DFT results

With r2SCAN shifted to the HSE06 gap, we obtain for PaO(AsO₄) in C2/c, monoclinic an onset of direct absorption at 1 per μm of 5.45 eV, a calculated onset above band gap of 0.38 eV, an onset of direct absorption at 10 per μm of 5.87 eV, a direct absorption at 589 nm of 0.00 per μm and an efficiency of an ideal solar cell 0.5 μm thick by direct absorption of 0.0 %.

Calculations on indium aluminum antimonide (InAl₄Sb₅) in Imm2, orthorhombic with r2SCAN+rVV10 yield a formation energy of -0.2 eV/atom.

Calculations on bismuth niobium selenide (BiNbSe) in C2/m, monoclinic with DFT-r2SCAN yield a unscreened plasma energy of free electrons of 3.46 eV, a least unscreened plasma energy over polarisations of 1.96 eV, a lowest plasmon of 18.69 eV, a sunlight absorbed by an opaque piece of 51 %, a daylight through a 10 nm film of 24 % and a width of hyperbolic range of 0.11 eV.

Calculations on lanthanum silver oxide (La₂AgO₂) in I4/mmm, tetragonal with DFT-r2SCAN yield a resistivity times mean free path along worst axis of 935 ×10⁻¹⁶ Ω m².